Task: estimate the HSE06 + one-dimensional multiphonon theory result for an iridium interstitial defect in 4H-SiC (M_tot = 1 μ_B at q = 0, M_tot = 0 μ_B at q = -1) (remark: from an extrapolated curve; other routes probably dominate; such values missed their lab check badly, and real capture can be far faster).
Answer: σ_p (direct multiphonon, 300 K, q = -1) 1.6e-22 cm², σ_p (direct multiphonon, 150 K, q = -1) 7.9e-23 cm², σ_p (direct multiphonon, 450 K, q = -1) 5.1e-22 cm², direct multiphonon rate coefficient for hole capture at room temperature into the defect with initial charge q = -1 1.5e-15 cm³/s and apparent activation energy E_σ for hole capture at charge -1, from the cross-section near 300 K 0.05 eV

Task: estimate the DD-r2SCAN + one-dimensional multiphonon theory with HSE06 coupling result for bismuth substituting for hafnium in monoclinic HfO2 (M_tot = 1 μ_B at q = 0, M_tot = 0 μ_B at q = -1) (remark: one charge is never the lowest (negative U); the host also self-traps holes; other routes probably dominate; such values missed their lab check badly, and real capture can be far faster).
Answer: σ_p (direct multiphonon, 300 K, q = -1) 4.8e-22 cm²

Task: estimate the HISS + one-dimensional multiphonon theory with HSE06 coupling result for Mn on Ga's site next to a vacancy of Ga in wurtzite GaN in P63mc (net spin 3 μB at charge -2 and 4 μB at charge -3) (remark: a lower electronic state was found; from an extrapolated curve; other routes probably dominate; such values missed their lab check badly, and real capture can be far faster).
Answer: σ_p (direct multiphonon, 300 K, q = -3) 2e-22 cm²

Q: What does HISS + one-dimensional multiphonon theory with HSE06 coupling give for platinum substituting for gallium in monoclinic InGaZnO4 (indium gallium zinc oxide) in P2/m (ordered cation arrangement, net magnetization 1 μB (q = +2), 0 μB (q = +1)) (remark: such values missed their lab check badly, and real capture can be far faster)?
A: The σ_p (direct multiphonon, 300 K, q = +1) is 6.3e-19 cm².